Calculated properties

MgSnO3 (R-3) (R-3 order with 62% unlike pairs) was studied in r2SCAN meta-GGA (remark: doubtful: it includes the strain energy of another functional's geometry), where its relative energy taking the R-3 atomic ordering with 25% unlike-species pairs as zero equals 113.3 meV per atom.